Calculated properties

Q: What does PBEsol with a finer k-mesh on r2SCAN+rVV10 geometries give for an orthorhombic (Pca2_1) HfO2(001) ferroelectric capacitor with W(110) electrodes at zero bias (8 cation planes thick, bcc W strained to fit the film, abrupt single-domain model, polarization counted from cubic fluorite, with 1/2 O removed and 1/2 N added for each outermost cation at its top interface, polarized toward the top interface) (remark: not checked against measurements; includes any change in the interface's reconstruction)?
A: The energy change from the stoichiometric interface (relative to O2 and N2 at 0 K, uncorrected) is 2.01 eV per O replaced.